Computed values

RPBE run on PbAl₂TiO₆ (space group P4/mmm, tetragonal) finished: calculated minimum vertical band gap = 0.940 eV
r²SCAN+rVV10 run on LiH₄CoO₄ (space group P-1, triclinic) finished: calculated minimum vertical band gap = 1.953 eV
PBE0@PBE run on SnGeSiN₄ (space group Pm, monoclinic) finished: calculated minimum vertical band gap = 3.612 eV
GFN1-xTB (tight binding) run on spinel silicon nitride, -1% biaxial strain in the (001) plane finished: calculated minimum vertical band gap = 4.525 eV [observed: unstrained Si3N4 (γ, spinel, Fd-3m): band gap 5.05 eV]